RhPd12Cu3 [P4/mmm] was studied in r2SCAN, where its avg. Bader charge (Rh) equals 0.14 e, its avg. Bader charge (Pd) equals -0.09 e and its avg. Bader charge (Cu) equals 0.30 e.

Li3Ce3MnSe8 [R-3m, #166] was studied in r2SCAN, where its avg. Bader charge (Li) equals 0.91 e, its avg. Bader charge (Ce) equals 1.83 e, its avg. Bader charge (Mn) equals 1.21 e and its avg. Bader charge (Se) equals -1.18 e.

Within r2SCAN, Zr5Ru6Sn [Immm, #71] is found to have an avg. Bader charge (Zr) of 1.59 e, an avg. Bader charge (Ru) of -1.36 e and an avg. Bader charge (Sn) of 0.21 e.

Y2Cr2Co15 [R-3m] was studied in r2SCAN, where its avg. Bader charge (Y) equals 1.69 e, its avg. Bader charge (Cr) equals 0.48 e and its avg. Bader charge (Co) equals -0.29 e.

KCdSb [Pnma, #62] was studied in r²SCAN+rVV10, where its avg. Bader charge (K) equals 0.75 e, its avg. Bader charge (Cd) equals 0.22 e and its avg. Bader charge (Sb) equals -0.97 e.

arsenic monosulfide [C2/m, #12] was studied in r²SCAN+rVV10, where its avg. Bader charge (As) equals 0.58 e and its avg. Bader charge (S) equals -0.58 e.

Bi2Cu2O2TeSe [P4mm, #99] was studied in r2SCAN, where its avg. Bader charge (Bi) equals 1.72 e, its avg. Bader charge (Cu) equals 0.32 e, its avg. Bader charge (O) equals -1.24 e, its avg. Bader charge (Te) equals -0.70 e and its avg. Bader charge (Se) equals -0.90 e.

Within r2SCAN, Sn5As4Se [C2/m, #12] is found to have an avg. Bader charge (Sn) of 0.77 e, an avg. Bader charge (As) of -0.75 e and an avg. Bader charge (Se) of -0.83 e.

TiTaN [P4/mmm, #123] was studied in r2SCAN, where its avg. Bader charge (Ti) equals 1.46 e, its avg. Bader charge (Ta) equals 0.41 e and its avg. Bader charge (N) equals -1.87 e.

EuPd3 [Pm-3m, #221] was studied in r2SCAN, where its avg. Bader charge (Eu) equals 1.39 e and its avg. Bader charge (Pd) equals -0.46 e.

Na2Li2TcO4 [C2/m, #12] was studied in r2SCAN, where its avg. Bader charge (Na) equals 0.86 e, its avg. Bader charge (Li) equals 0.88 e, its avg. Bader charge (Tc) equals 2.00 e and its avg. Bader charge (O) equals -1.37 e.

Y8SiTe3S3 [R-3m] was studied in r²SCAN+rVV10, where its avg. Bader charge (Y) equals 1.54 e, its avg. Bader charge (Si) equals -2.21 e, its avg. Bader charge (Te) equals -1.53 e and its avg. Bader charge (S) equals -1.84 e.

LaPu2N4 [Cmc21] was studied in r2SCAN, where its avg. Bader charge (La) equals 1.91 e, its avg. Bader charge (Pu) equals 2.05 e and its avg. Bader charge (N) equals -1.50 e.

Within r2SCAN, Sc4Cu2AuZn [R-3m] is found to have an avg. Bader charge (Sc) of 1.53 e, an avg. Bader charge (Cu) of -1.33 e, an avg. Bader charge (Au) of -2.10 e and an avg. Bader charge (Zn) of -1.36 e.

Within r2SCAN, V6Ga2Al [P-1] is found to have an avg. Bader charge (V) of 0.26 e, an avg. Bader charge (Ga) of -0.72 e and an avg. Bader charge (Al) of -0.13 e.

Within r2SCAN, Hf4Ir3Cu [Pmm2, #25] is found to have an avg. Bader charge (Hf) of 1.69 e, an avg. Bader charge (Ir) of -1.91 e and an avg. Bader charge (Cu) of -1.03 e.

Within r²SCAN+U, Sc3TiO6 [P-1] is found to have an avg. Bader charge (Sc) of 2.09 e, an avg. Bader charge (Ti) of 2.05 e and an avg. Bader charge (O) of -1.39 e.

C14H17Cl3CuN2O2 [P-1, #2] was studied in r²SCAN+rVV10, where its avg. Bader charge (N) equals -0.87 e, its avg. Bader charge (H) equals 0.04 e, its avg. Bader charge (Cu) equals 1.15 e, its avg. Bader charge (C) equals 0.20 e, its avg. Bader charge (O) equals -1.20 e and its avg. Bader charge (Cl) equals -0.19 e.

Within r2SCAN, Pd5SiSb [P4/mmm] is found to have an avg. Bader charge (Pd) of -0.30 e, an avg. Bader charge (Si) of 0.97 e and an avg. Bader charge (Sb) of 0.55 e.

NiFeS4 [P21/c] was studied in r2SCAN, where its avg. Bader charge (Ni) equals 0.77 e, its avg. Bader charge (Fe) equals 0.83 e and its avg. Bader charge (S) equals -0.40 e.

Cs2CeHgCl6 [Pmmn, #59] was studied in r²SCAN+rVV10, where its avg. Bader charge (Cs) equals 0.90 e, its avg. Bader charge (Ce) equals 2.17 e, its avg. Bader charge (Hg) equals 0.10 e and its avg. Bader charge (Cl) equals -0.68 e.

ScPd7Si2 [I4/mmm, #139] was studied in r2SCAN, where its avg. Bader charge (Sc) equals 1.67 e, its avg. Bader charge (Pd) equals -0.51 e and its avg. Bader charge (Si) equals 0.95 e.

Within r2SCAN, Ho2SbO2 [I4/mmm, #139] is found to have an avg. Bader charge (Ho) of 2.04 e, an avg. Bader charge (Sb) of -1.28 e and an avg. Bader charge (O) of -1.40 e.

NiCrSbO6 [P42nm, #102] was studied in r²SCAN+U, where its avg. Bader charge (Ni) equals 1.44 e, its avg. Bader charge (Cr) equals 2.21 e, its avg. Bader charge (Sb) equals 3.09 e and its avg. Bader charge (O) equals -1.12 e.